[PBE] Pb₆S₃SeTe₂ in P2/m, +3% isotropic strain within the (001) plane: ΔE vs. the undeformed cell = 10.82 meV atom⁻¹, mean in-plane stress (negative in compression) = 1.835 GPa
[CHGNet 0.3.0 (machine-learned potential)] WC-type MoP, biaxially strained by -2.25% in the (0001) plane, cell otherwise fixed: ΔE vs. the undeformed cell = 17.12 meV atom⁻¹, mean in-plane stress (negative in compression) = -8.952 GPa
[MACE-MPA-0+D3(BJ) (machine-learned potential)] Bi₃SbTe₆ in R3m, -1% isotropic strain within the (0001) plane: ΔE vs. the undeformed cell = 1.182 meV atom⁻¹, mean in-plane stress (negative in compression) = -0.578 GPa
[PBE] Na2HCl in R-3m, -0.5% biaxial strain in the (10-10) plane: ΔE vs. the undeformed cell = 0.163 meV atom⁻¹, mean in-plane stress (negative in compression) = -0.205 GPa
[MACE-MPA-0 (machine-learned potential)] Cd₄Zn₂SSe₅ in P3m1, -1.5% isotropic strain within the (0001) plane: ΔE vs. the undeformed cell = 3.299 meV atom⁻¹, mean in-plane stress (negative in compression) = -1.314 GPa
[PET-OMat-S (machine-learned potential)] Al₂NP in P3m1, -3% isotropic strain within the (0001) plane: ΔE vs. the undeformed cell = 17.03 meV atom⁻¹, mean in-plane stress (negative in compression) = -6.363 GPa
[SevenNet-0 (machine-learned potential)] Nb2WCN2 in P3m1, -1.6% uniaxial strain along [0001]: ΔE vs. the undeformed cell = 3.988 meV atom⁻¹, stress along the uniaxial loading direction (positive for tension) = -7.171 GPa
[PBE] InGaN₂ in Pmn2₁, +2% uniaxial deformation along [010], cell otherwise fixed: ΔE vs. the undeformed cell = 4.244 meV atom⁻¹, stress along the uniaxial loading direction (positive for tension) = 5.069 GPa
[PBEsol] Pb₃SiS₈ in R3̄m, +0.8% isotropic strain within the (0001) plane (remark: doubtful: it includes the strain energy of another functional's geometry): ΔE vs. the undeformed cell = -1.493 meV atom⁻¹
[PET-OMAD-S (machine-learned potential)] CoTiSn in P6₃/mmc, biaxially strained by +1.5% in the (101̄0) plane, cell otherwise fixed: ΔE vs. the undeformed cell = 6.287 meV atom⁻¹, mean in-plane stress (negative in compression) = 4.212 GPa
[PBE+D3(BJ)] LaAgOS in P3m1, [11̄00]–[0001] shear strain: +4.5%: ΔE vs. the undeformed cell = 0.879 meV atom⁻¹, τ = 0.282 GPa
[PBE] Ga₃As₂Sb in Imm2, -2% isotropic strain within the (100) plane: ΔE vs. the undeformed cell = 7.912 meV atom⁻¹, mean in-plane stress (negative in compression) = -2.492 GPa
[GFN1-xTB (tight binding)] Co₈GeSi₇ in R3, [0001]–[11̄00] shear strain: +5.4%: ΔE vs. the undeformed cell = 8.347 meV atom⁻¹, τ = 4.271 GPa
[PET-MAD-S 1.6 (machine-learned potential)] GeSiN₂O in Cm, -2.4% isotropic strain within the (001) plane: ΔE vs. the undeformed cell = 13.53 meV atom⁻¹, mean in-plane stress (negative in compression) = -7.187 GPa
[PET-MAD-S 1.6 (machine-learned potential)] CsLiCrO₄ in F4̄3m, biaxially strained by +3% in the (111) plane, cell otherwise fixed: ΔE vs. the undeformed cell = 8.694 meV atom⁻¹, mean in-plane stress (negative in compression) = 2.318 GPa
[EAM (force field)] WMo in Cmmm, under uniaxial strain of +0.8% in the [001] direction: ΔE vs. the undeformed cell = 1.148 meV atom⁻¹, stress along the uniaxial loading direction (positive for tension) = 2.905 GPa
[PET-OMat-S (machine-learned potential)] Zr₂O₃S in Pmm2, +1% isotropic strain within the (001) plane: ΔE vs. the undeformed cell = 2.162 meV atom⁻¹, mean in-plane stress (negative in compression) = 2.046 GPa
[SevenNet-0 (machine-learned potential)] MnWO4 in P2/c, +3% biaxial strain in the (100) plane: ΔE vs. the undeformed cell = 11.50 meV atom⁻¹, mean in-plane stress (negative in compression) = 4.962 GPa
[PBE] marcasite FeS₂, +1.5% isotropic strain within the (001) plane: ΔE vs. the undeformed cell = 5.879 meV atom⁻¹, mean in-plane stress (negative in compression) = 4.708 GPa
[PET-OMAD-S (machine-learned potential)] Re₂VS₄Se₂, 2D form, biaxial in-plane strain ε = +1%: ΔE vs. the undeformed cell = 2.160 meV atom⁻¹, average in-plane stress σ_2D (+ tensile, − compressive) = 1.177 N/m
[PBEsol] Al2PSb in R3m, -1% biaxial strain in the (10-10) plane: ΔE vs. the undeformed cell = 2.093 meV atom⁻¹, mean in-plane stress (negative in compression) = -1.339 GPa
[PET-OMAD-S (machine-learned potential)] Nb₂C in P3̄m1, under uniaxial strain of -0.75% in the [112̄0] direction: ΔE vs. the undeformed cell = 0.762 meV atom⁻¹, stress along the uniaxial loading direction (positive for tension) = -2.103 GPa
[SevenNet-l3i5 (machine-learned potential)] W₃Re in Pm3̄n, -1.5% isotropic strain within the (001) plane: ΔE vs. the undeformed cell = 11.96 meV atom⁻¹, mean in-plane stress (negative in compression) = -8.085 GPa
[r2SCAN+rVV10] Rb₂NiTe₂ in Immm, [100]–[010] shear strain: +1.5%: ΔE vs. the undeformed cell = 0.477 meV atom⁻¹, τ = 0.307 GPa
[PBEsol] WS₂ in P6₃/mmc, under uniaxial strain of +2% in the [112̄0] direction (remark: doubtful: it includes the strain energy of another functional's geometry): ΔE vs. the undeformed cell = 6.024 meV atom⁻¹
[PBEsol] SnGeSi₄ in Imm2, biaxially strained by -2.25% in the (001) plane, cell otherwise fixed: ΔE vs. the undeformed cell = 13.75 meV atom⁻¹, mean in-plane stress (negative in compression) = -4.485 GPa
[GFN1-xTB (tight binding)] Mo4S5Se3 in Pm, -0.8% biaxial strain in the (001) plane (remark: doubtful: it relaxed to a cell whose proportions differ from the given one's by over 8%): ΔE vs. the undeformed cell = 1.301 meV atom⁻¹, mean in-plane stress (negative in compression) = -1.412 GPa
[PET-OMat-S (machine-learned potential)] murashkoite (FeP), [100]–[001] shear strain: +3%: ΔE vs. the undeformed cell = 4.592 meV atom⁻¹, τ = 4.298 GPa
[PBE] Nb₂AsP in Cm, +2% uniaxial deformation along [100], cell otherwise fixed: ΔE vs. the undeformed cell = 4.876 meV atom⁻¹, stress along the uniaxial loading direction (positive for tension) = 4.807 GPa
[LDA] FeCo₂NiB₄ in Pm, -1% isotropic strain within the (010) plane: ΔE vs. the undeformed cell = 2.603 meV atom⁻¹, mean in-plane stress (negative in compression) = -5.450 GPa
[PBE+D3(BJ)] rutile SnO₂ in P4₂/mnm, +1% isotropic strain within the (001) plane: ΔE vs. the undeformed cell = 2.006 meV atom⁻¹, mean in-plane stress (negative in compression) = 2.514 GPa
[Tersoff (force field)] SiGe in Pmna, -2% biaxial strain in the (001) plane: ΔE vs. the undeformed cell = 8.157 meV atom⁻¹, mean in-plane stress (negative in compression) = -3.120 GPa